Computed values

compound & case & functional & remark & result \\
\hline
pristine Mo(110) & reaction Mo(NtBu)2(NMe2)2 → Mo(NtBu)(NMe2)2* + NtBu* (Mo(NtBu)2(NMe2)2 = bis(tert-butylimido)bis(dimethylamido)molybdenum) at a full inhibitor layer of 3-hexyne (bound by hexyne → C6H9* + ½ H2; 3.3 per nm²), less one molecule per cell,, 1.54 nm² cell & r²SCAN+rVV10 & not checked against measurements; the inhibitors move aside, over an unknown barrier & final-state energy with products adsorbed, relative to reactants at infinite separation 0.46 eV \\
the reaction AlHCl2* → AlCl2* + H* on Ru(0001) & - & r²SCAN+rVV10//rev-vdW-DF2 & this method puts whole depositions too far uphill & surface reaction energy ΔE, each adsorbate in its own cell 0.06 eV \\
the reaction RhCp(CO)2* + H* → Rh(CO)2* + CpH* on Rh(211) & - & RPBE//rev-vdW-DF2 & this method puts whole depositions too far uphill; a bond is so stretched that an adsorbate may be little more than its pieces & surface reaction energy ΔE, each adsorbate in its own cell -0.11 eV \\
pristine W(110) & reaction MoCp2H2 → C10H11Mo* + H* (by C-H scission; MoCp2H2 = bis(cyclopentadienyl)dihydridomolybdenum) at a full inhibitor layer of acetic acid (bound by AcOH → C2H3O2* + ½ H2; 7.4 per nm²), less one molecule per cell,, 1.48 nm² cell & optB88-vdW//r²SCAN+rVV10 & not checked against measurements; a product has no bond to the surface, and might desorb & final-state energy with products adsorbed, relative to reactants at infinite separation 1.18 eV \\